First-principles data

AlNi12Ge3 in P4/mmm | r2SCAN | electrons per atom (filled shells, Ni 3d) 8.9 | band centre from the Fermi level (filled shells, Ni 3d) -2.03 eV | electrons per atom (filled shells, Al 3p) 2.4 | band centre from the Fermi level (filled shells, Al 3p) -4.36 eV | electrons per atom (filled shells, Ge 4s) 1.5 | band centre from the Fermi level (filled shells, Ge 4s) -9.77 eV
Pt9Fe2Nb in P4/mmm | r2SCAN | electrons per atom (filled shells, Nb 4d) 4.1 | band centre from the Fermi level (filled shells, Nb 4d) -4.06 eV | electrons per atom (filled shells, Fe 3d) 6.3 | band centre from the Fermi level (filled shells, Fe 3d) -4.28 eV | electrons per atom (filled shells, Pt 5d) 9.0 | band centre from the Fermi level (filled shells, Pt 5d) -3.81 eV
Pd5Mg2P in Pbam | r2SCAN | electrons per atom (filled shells, Pd 4d) 9.4 | band centre from the Fermi level (filled shells, Pd 4d) -3.42 eV | electrons per atom (filled shells, P 3p) 3.7 | band centre from the Fermi level (filled shells, P 3p) -5.13 eV
Rh3La3Te4 in I-43d | r2SCAN | electrons per atom (filled shells, La 5d) 2.1 | band centre from the Fermi level (filled shells, La 5d) -2.48 eV | electrons per atom (filled shells, La 4f) 0.2 | band centre from the Fermi level (filled shells, La 4f) -1.63 eV | electrons per atom (filled shells, Rh 4d) 8.5 | band centre from the Fermi level (filled shells, Rh 4d) -1.84 eV
In5Pd2Ti4 in P2/m | r2SCAN | electrons per atom (filled shells, In 5p) 2.3 | band centre from the Fermi level (filled shells, In 5p) -3.23 eV
CrNbSi4 in C2/m | r2SCAN | electrons per atom (filled shells, Nb 4d) 4.7 | band centre from the Fermi level (filled shells, Nb 4d) -2.66 eV | electrons per atom (filled shells, Cr 3d) 5.5 | band centre from the Fermi level (filled shells, Cr 3d) -1.95 eV | electrons per atom (filled shells, Si 3p) 2.7 | band centre from the Fermi level (filled shells, Si 3p) -4.35 eV
PrCu3Fe4O12 in Im-3 | r2SCAN+U | electrons per atom (filled shells, O 2p) 5.0 | band centre from the valence band top (filled shells, O 2p) -2.89 eV
Zn2CdK2O4 in C2/m | r2SCAN | electrons per atom (filled shells, K 3p) 6.0 | band centre from the valence band top (filled shells, K 3p) -13.11 eV | electrons per atom (filled shells, Cd 4d) 9.9 | band centre from the valence band top (filled shells, Cd 4d) -7.29 eV | electrons per atom (filled shells, Zn 3d) 9.9 | band centre from the valence band top (filled shells, Zn 3d) -5.27 eV
K2TiH2F8 in P21/c | r2SCAN | electrons per atom (filled shells, F 2p) 5.6 | band centre from the valence band top (filled shells, F 2p) -1.43 eV
AuPd14Te in Amm2 | r2SCAN | electrons per atom (filled shells, Te 5p) 3.7 | band centre from the Fermi level (filled shells, Te 5p) -5.67 eV
Ga2La6C in P21/c | r2SCAN | electrons per atom (filled shells, La 5d) 2.1 | band centre from the Fermi level (filled shells, La 5d) -1.39 eV | electrons per atom (filled shells, La 4f) 0.1 | band centre from the Fermi level (filled shells, La 4f) -1.11 eV | electrons per atom (filled shells, Ga 4s) 1.2 | band centre from the Fermi level (filled shells, Ga 4s) -5.71 eV
V2YYbO8 in I-4m2 | r2SCAN | electrons per atom (filled shells, Yb 5d) 1.1 | band centre from the valence band top (filled shells, Yb 5d) -2.78 eV | electrons per atom (filled shells, Yb 4f) 13 | band centre from the valence band top (filled shells, Yb 4f) -1.25 eV | electrons per atom (filled shells, Y 4d) 1.1 | band centre from the valence band top (filled shells, Y 4d) -2.67 eV
C14H18N2S6 in P-1 | r2SCAN+rVV10 | electrons per atom (filled shells, C 2p) 2.8 | band centre from the valence band top (filled shells, C 2p) -5.21 eV | electrons per atom (filled shells, H 1s) 0.7 | band centre from the valence band top (filled shells, H 1s) -5.19 eV | electrons per atom (filled shells, N 2p) 3.1 | band centre from the valence band top (filled shells, N 2p) -6.75 eV
Ta4Ca3O12F2 in R-3m | r2SCAN | electrons per atom (filled shells, Ta 5d) 2.3 | band centre from the valence band top (filled shells, Ta 5d) -3.83 eV | electrons per atom (filled shells, O 2p) 5.0 | band centre from the valence band top (filled shells, O 2p) -2.40 eV | electrons per atom (filled shells, F 2p) 5.8 | band centre from the valence band top (filled shells, F 2p) -3.75 eV
C11H13CuNO6 in P21 | r2SCAN+rVV10 | electrons per atom (filled shells, C 2p) 2.6 | band centre from the valence band top (filled shells, C 2p) -5.27 eV | electrons per atom (filled shells, O 2p) 4.8 | band centre from the valence band top (filled shells, O 2p) -4.36 eV
Y5AsSe5 in C2/m | r2SCAN+rVV10 | electrons per atom (filled shells, Y 4d) 2.0 | electrons per atom (filled shells, As 4s) 1.5 | band centre from the Fermi level (filled shells, As 4s) -11.59 eV | electrons per atom (filled shells, As 4p) 4.0 | band centre from the Fermi level (filled shells, As 4p) -3.43 eV | electrons per atom (filled shells, Se 4p) 4.7